Relaxed structures from a DFT study of these cases:
- I in place of one Al atom in the top plane of the Al/Ru-terminated RuAl(110) surface
- I in place of one Al atom 2.1 Å below the Al/Ru-terminated RuAl(110) surface
- I in place of one Al atom 4.2 Å below the Al/Ru-terminated RuAl(110) surface

They can include metastable forms, forms that only their symmetry keeps from distorting, and reference structures, such as a clean host or a free molecule. Many lattices were held, and may come from another functional. Learned potentials proposed many of the starting structures, and made any amorphous part.

A slab (35 Al, 1 I and 36 Ru atoms), relaxed in rev-vdW-DF2 with the first 24 atoms held:
72
Lattice="8.9748 0 0 -2.9916 8.4615 0 0 0 24.1" pbc="T T F"
Ru 4.487 0 5.5
Al 1.994 0.705 5.5
Ru -0.499 1.41 5.5
Al 5.983 2.115 5.5
Ru 3.49 2.821 5.5
Al 0.997 3.526 5.5
Ru -1.496 4.231 5.5
Al 4.986 4.936 5.5
Ru 2.493 5.641 5.5
Al 0 6.346 5.5
Ru -2.493 7.051 5.5
Al 3.989 7.756 5.5
Al 0 0 7.615
Ru 6.482 0.705 7.615
Al 3.989 1.41 7.615
Ru 1.496 2.115 7.615
Al -0.997 2.821 7.615
Ru 5.485 3.526 7.615
Al 2.992 4.231 7.615
Ru 0.499 4.936 7.615
Al -1.994 5.641 7.615
Ru 4.487 6.346 7.615
Al 1.994 7.051 7.615
Ru -0.499 7.756 7.615
Ru 4.487 0.001 9.722
Al 1.993 0.707 9.713
Ru 8.474 1.409 9.721
Al 5.983 2.119 9.711
Ru 3.49 2.82 9.73
Al 0.997 3.522 9.711
Ru -1.494 4.232 9.721
Al 4.987 4.934 9.713
Ru 2.493 5.64 9.722
Al 0 6.347 9.712
Ru -2.493 7.051 9.721
Al 3.989 7.756 9.712
Al -0.001 0.004 11.834
Ru 6.477 0.709 11.828
Ru 1.499 2.119 11.838
Al -0.998 2.82 11.836
Ru 5.481 3.522 11.838
Ru 0.502 4.931 11.828
Al -1.994 5.637 11.835
Ru 4.486 6.345 11.828
Al 1.994 7.051 11.838
Ru -0.497 7.758 11.828
Al 3.993 1.393 11.852
Al 2.987 4.248 11.851
Al 1.996 0.695 13.937
Ru -0.498 1.414 13.942
Al 5.989 2.103 13.944
Ru 3.49 2.82 13.921
Al 0.99 3.537 13.944
Ru 7.477 4.227 13.942
Al 4.983 4.945 13.937
Al -0.014 6.334 13.909
Ru -2.493 7.051 13.933
Al 4.002 7.768 13.908
Ru 2.491 5.656 13.968
Ru 1.497 8.445 13.968
Ru 6.444 0.624 16.024
Ru 1.494 2.109 16.022
Al 7.977 2.82 16.036
Ru 5.484 3.532 16.022
Ru 0.535 5.017 16.024
Al 6.937 5.665 16.008
Ru 4.376 6.381 16.016
Ru -0.389 7.721 16.017
Al -2.95 8.437 16.008
Al 3.979 1.474 16.057
Al 3.001 4.167 16.057
I 1.994 7.05 17.314

A slab (35 Al, 1 I and 36 Ru atoms), relaxed in rev-vdW-DF2 with the first 24 atoms held:
72
Lattice="8.9748 0 0 -2.9916 8.4615 0 0 0 24.1" pbc="T T F"
Ru 4.487 0 5.5
Al 1.994 0.705 5.5
Ru -0.499 1.41 5.5
Al 5.983 2.115 5.5
Ru 3.49 2.821 5.5
Al 0.997 3.526 5.5
Ru -1.496 4.231 5.5
Al 4.986 4.936 5.5
Ru 2.493 5.641 5.5
Al 0 6.346 5.5
Ru -2.493 7.051 5.5
Al 3.989 7.756 5.5
Al 0 0 7.615
Ru 6.482 0.705 7.615
Al 3.989 1.41 7.615
Ru 1.496 2.115 7.615
Al -0.997 2.821 7.615
Ru 5.485 3.526 7.615
Al 2.992 4.231 7.615
Ru 0.499 4.936 7.615
Al -1.994 5.641 7.615
Ru 4.487 6.346 7.615
Al 1.994 7.051 7.615
Ru -0.499 7.756 7.615
Ru 4.489 0.01 9.717
Al 1.993 0.702 9.713
Ru 8.469 1.417 9.715
Al 5.983 2.116 9.713
Ru 3.488 2.819 9.727
Al 0.997 3.525 9.712
Ru -1.494 4.232 9.727
Al 4.986 4.934 9.712
Ru 2.5 5.633 9.715
Al 0.001 6.348 9.713
Ru 6.48 7.041 9.717
Al 3.989 7.756 9.718
Al 0.063 0.026 11.775
Al 3.987 1.409 11.848
Ru 1.502 2.126 11.84
Al 7.975 2.817 11.846
Ru 5.484 3.525 11.827
Al 2.993 4.233 11.846
Ru 0.492 4.924 11.84
Al -1.993 5.641 11.847
Al 1.931 7.024 11.775
Ru -0.499 7.756 11.848
Ru 6.483 0.697 11.86
Ru 4.486 6.352 11.86
Al 0.997 3.524 13.945
Al 1.984 0.705 13.957
Ru -0.497 1.409 13.959
Al 5.948 2.21 13.968
Ru 3.466 2.808 13.955
Ru -1.473 4.24 13.955
Al 5.021 4.838 13.969
Ru 2.491 5.638 13.96
Al 0.01 6.344 13.957
Ru -2.488 7.05 13.96
I 3.989 7.755 13.993
Ru 1.491 8.46 13.96
Ru 6.464 0.732 16.05
Al 3.968 1.413 16.099
Ru 1.486 2.14 16.051
Al 7.968 2.822 16.091
Ru 5.485 3.523 16.101
Al 3.001 4.227 16.092
Ru 0.507 4.91 16.051
Al -1.975 5.634 16.099
Ru 4.506 6.317 16.05
Ru -0.499 7.754 16.05
Al 0.057 0.029 16.224
Al 1.937 7.02 16.224

A slab (35 Al, 1 I and 36 Ru atoms), relaxed in rev-vdW-DF2 with the first 24 atoms held:
72
Lattice="8.9748 0 0 -2.9916 8.4615 0 0 0 24.1" pbc="T T F"
Ru 4.487 0 5.5
Al 1.994 0.705 5.5
Ru -0.499 1.41 5.5
Al 5.983 2.115 5.5
Ru 3.49 2.821 5.5
Al 0.997 3.526 5.5
Ru -1.496 4.231 5.5
Al 4.986 4.936 5.5
Ru 2.493 5.641 5.5
Al 0 6.346 5.5
Ru -2.493 7.051 5.5
Al 3.989 7.756 5.5
Al 0 0 7.615
Ru 6.482 0.705 7.615
Al 3.989 1.41 7.615
Ru 1.496 2.115 7.615
Al -0.997 2.821 7.615
Ru 5.485 3.526 7.615
Al 2.992 4.231 7.615
Ru 0.499 4.936 7.615
Al -1.994 5.641 7.615
Ru 4.487 6.346 7.615
Al 1.994 7.051 7.615
Ru -0.499 7.756 7.615
Ru 4.487 0 9.714
Al 1.995 0.704 9.721
Ru 8.471 1.398 9.735
Al 5.988 2.115 9.72
Ru 3.491 2.818 9.739
Al 0.933 3.499 9.656
Ru -1.496 4.231 9.745
Al 5.051 4.962 9.656
Ru 2.492 5.643 9.739
Al -0.005 6.346 9.72
Ru -2.488 7.064 9.735
Al 3.989 7.757 9.721
Al 0 0 11.864
Ru 6.502 0.714 11.852
Al 4.023 1.314 11.865
Ru 1.501 2.119 11.858
Al -0.989 2.818 11.863
Ru 5.48 3.526 11.857
I 2.992 4.23 11.857
Ru 0.504 4.935 11.857
Al 6.973 5.642 11.863
Ru 4.483 6.342 11.858
Al 1.961 7.147 11.865
Ru -0.519 7.747 11.852
Al 1.995 0.705 13.972
Ru 8.469 1.4 13.971
Al 5.986 2.115 13.97
Ru 3.49 2.823 13.972
Ru -1.495 4.23 13.965
Ru 2.494 5.637 13.972
Al -0.002 6.345 13.97
Ru -2.486 7.061 13.971
Al 3.989 7.755 13.972
Ru 1.496 8.461 14.001
Al 0.934 3.498 14.056
Al 5.05 4.962 14.055
Al 0 -0.001 16.091
Ru 6.491 0.711 16.069
Al 3.992 1.396 16.117
Ru 1.512 2.1 16.092
Al -0.986 2.827 16.098
Ru 5.482 3.503 16.089
Al 2.992 4.23 16.112
Ru 0.501 4.958 16.089
Al 6.97 5.634 16.097
Ru 4.472 6.359 16.091
Al 1.993 7.064 16.117
Ru -0.507 7.749 16.068
